Computed values

With scalar-relativistic r2SCAN, we obtain for the isolated neutral Cu–Xe diatomic system (pair energy minus the sum of the isolated-atom energies, lowest state found) (remark: not checked against measurements) an energy relative to the separated atoms at R = 1.3 Å of 42.53 eV, an energy relative to the separated atoms at R = 1.4 Å of 27.71 eV, an energy relative to the separated atoms at R = 1.5 Å of 18.03 eV, an energy relative to the separated atoms at R = 1.6 Å of 11.63 eV, an energy relative to the separated atoms at R = 1.8 Å of 4.646 eV and an energy relative to the separated atoms at R = 2 Å of 1.694 eV. With HSE06 on r2SCAN geometries, we obtain for an O atom (bonded to 1 Ga and 2 Zn; 3.79 Å from the defect) at interstitial H (charge -1; as a hydroxyl; nearest metals Zn at 2.4 Å, Zn at 2.5 Å, Ga at 2.5 Å, Ga at 2.8 Å and In at 3.2 Å) in amorphous In-Ga-Zn-O (In:Ga:Zn = 1:1:4) (remark: such values missed their lab check; a learned potential made the glass; it may ionize in a larger cell; metals trap two of the electrons, and in HSE06 such forms are almost never as stable as charge +1; includes a lasting rearrangement of the glass) a ¹⁷O quadrupole coupling C_Q (eQV_zz/h) of -4.19 MHz. With r2SCAN+rVV10, we obtain for a surface Al atom (bonded to 3 O, and to O of the adsorbate; 0.6 Å below the adsorbate-free surface's top heavy atom) beside reacted H2O (split into OH (on Al) and H (on O)) on bare amorphous Al2O3 (coverage 0.90 per nm²) (remark: one small patch, and a learned potential made the glass; other products may be lower) a shortest Al–O bond of 1.68 Å, a max. Al-O bond distance of 1.89 Å and an Al–O bond length to the adsorbate of 1.73 Å. Calculations on the aqueous cleavage of the Si-O bond of SiF3-OH by OH⁻ (3 further explicit waters, etchant at 1 mol/L, associative path) with ωB97M-V/SMD//B3LYP-D4 (remark: this method missed its lab check) yield a relative electronic energy of intermediate 3 (adduct, separated reactants as zero) of -126.5 kJ/mol, a relative electronic energy of TS4 (Si–O bond breaking, separated reactants set to zero) of -121.4 kJ/mol and a relative electronic energy of the product complex (separated reactants set to zero) of -154.2 kJ/mol. With scalar-relativistic r2SCAN, we obtain for the isolated neutral Cr–Tl diatomic system (lowest electronic state located, positive if the negative end points away from Tl) a dipole moment function μ(R) at R = 2.2 Å of -1.33 D, a dipole moment function μ(R) at R = 2.4 Å of -0.09 D and a dipole moment function μ(R) at R = 2.6 Å of -0.27 D. Calculations on the reaction Ru(CO)4(g) + 2 [Al(CH3)2Cl]2(g) → RuAl2(s) + 2 Al(CH3)Cl2(g) + 4 CO(g) + 6 CH3(g) with RPBE//rev-vdW-DF2 (remark: this method missed its lab check, putting depositions too far uphill) yield a ΔE_elec of reaction of 12.22 eV, a thermodynamic driving force as ΔG of reaction at 200 °C, each gas at 1 bar of 5.28 eV, a thermodynamic driving force as ΔG of reaction at 300 °C, each gas at 1 bar of 4.02 eV and a thermodynamic driving force as ΔG of reaction at 400 °C, each gas at 1 bar of 2.77 eV. With ωB97M-V//r2SCAN+rVV10, we obtain for adsorbed HF on fluorinated bixbyite-phase In₂O₃(111) with a bridging F density of 3.4 nm⁻² (coverage 0.56 per nm², reacted: split into F (on In) and H (on O), 1 F-H bond opened) (remark: not checked against measurements; other products may be lower) an adsorption energy of the reacted state relative to the gas-phase molecule (negative if exothermic) of -1.13 eV. Calculations on *CHC(O)O + *O → *CC(O)O + *OH on Mo(321) with rev-vdW-DF2 (remark: this method missed its lab check) yield a barrier height from the separately adsorbed reactants of 1.14 eV. With rev-vdW-DF2, we obtain for adsorbed (CH₃)₂NNH₂ on β-phase Mo₂N(001) with a mixed Mo–N termination a change in zero-point energy upon adsorption of 0.07 eV, a net charge of the adsorbed species by Bader analysis of 0.04 e, a change in work function due to adsorption of one adsorbate per 1.08 nm² of -1.18 eV and a wavenumber of the stiffest harmonic adsorbate mode of 3353 cm-1. Calculations on gaseous SiMe(OH) (name: hydroxo(methyl)silicon) with ωB97M-V//ωB97X-D3(BJ) yield a Si 3p character of the orbital vacated on vertical ionization of 38 %, a Si 3s character of the orbital vacated on vertical ionization of 28 %, a C 2p character of the orbital vacated on vertical ionization of 14 %, an O 2p character of the orbital vacated on vertical ionization of 9 %, a vacated-MO fraction outside the free atoms' occupied AO shells (vertical ionization) of 4 % and a root-mean-square (RMS) radius of the orbital from which the electron is removed in vertical ionization of 1.7 Å. With r2SCAN-D4//ωB97X-D3(BJ), we obtain for the reactant complex of the gas-phase addition WO2Cl2 + NH3 → WO(NH2)(OH)Cl2 (singlet) (remark: not checked against measurements) an enthalpy at 298 K with respect to the infinitely separated reactants of -80.6 kJ/mol. Calculations on adsorbed acacH (enol) on the bare GaN(101̄0) surface (molecular adsorption, coverage 1.01 nm⁻²) with r2SCAN+rVV10 (remark: at best metastable, as a reacted form is lower in r2SCAN+rVV10) yield a net charge of the adsorbed species by Bader partitioning of -0.27 e and a change in vacuum level on adsorption of -0.40 eV.